First-principles data

Calculations on the (111) surface of HfRh3B (Pm-3m) with r²SCAN+rVV10 yield a work function of 5.1 eV.
With RPBE, we obtain for a (2-1-11)-oriented trigonal Ag2Pd7 surface (P-31m, trigonal) a work function of 4.9 eV.